Within r2SCAN+U, MnNaK₂O₄ (101) [No. 70] (K termination above Na, from the bulk band edges) is found to have an ionization potential of 3.89 eV.